Computed values

Q: What does HSE06 give for HfSnPt2Se8 (P2/m) (+0.75% biaxial strain in the (001) plane)?
A: The calculated E_gap is 0.74 eV.

Task: estimate the WC result for TaW₂Ag (Fm-3m).
Answer: calculated E_gap 0.00 eV

Q: What does HSE06 give for Cd₂Zn₂Se₃Te (P3m1)?
A: The calculated E_gap is 0.77 eV.

Task: estimate the DSH result for InAl₃AsSb₃ (Pmm2).
Answer: calculated E_gap 1.18 eV